* Sc6InGaN8 (space group Immm): r²SCAN+SOC (remark: doubtful: it includes the strain energy of another functional's geometry) ΔH_mix relative to Sc₃InN₄ (Cmmm) and Sc₃GaN₄ (Cmmm) 7.723 meV atom⁻¹